Within AM05, CuInSn2O6 (Pmm2) (+2.4% uniaxial strain along [001]) is found to have a magnetic moment per atom of 0.0 μB per atom.
Within rSCAN, AgScV2O6 (P4/mmm) (remark: doubtful) is found to have a magnetic moment per atom of 0.2 μB per atom.
Within PBEsol, VWO5 (Pmn21) is found to have a magnetic moment per atom of 0.1 μB per atom.
Within PBE, tetragonal MnCu3 (P4/mmm) (remark: not the ground state) is found to have a magnetic moment per atom of 0.9 μB per atom.
orthorhombic FePtPdNi (Pmmm) was studied in PBEsol, where its magnetic moment per atom equals 1.2 μB per atom.
Within WC, Na2Mn3TaO8 (R-3m) (remark: not the ground state) is found to have a magnetic moment per atom of 0.9 μB per atom.
tetragonal Mn2PtNi9 (P4/mmm) was studied in PBEsol, where its magnetic moment per atom equals 1.0 μB per atom.
Within PBE, LaFe9In2 (P4/mbm) is found to have a magnetic moment per atom of 1.7 μB per atom.
Within PBEsol, KFeTe2 (C2/c) (+1.5% biaxial strain in the (010) plane) is found to have a magnetic moment per atom of 0.0 μB per atom.
Within rev-vdW-DF2, MnPS3 (C2/m) (+1.6% biaxial strain in the (001) plane) is found to have a magnetic moment per atom of 0.0 μB per atom.
Within PBEsol, cubic GdAuSn (F-43m) is found to have a magnetic moment per atom of 2.3 μB per atom.
Within PBEsol, orthorhombic CsFeS2 (Immm) (-1.5% biaxial strain parallel to (001)) is found to have a magnetic moment per atom of 0.0 μB per atom.